{"compound": "orthorhombic intermetallic HfBi", "space_group": "No. 62", "method": "DFT-r2SCAN", "modulus of elasticity in shear [GPa]": 33, "elastic modulus (E) [GPa]": 86}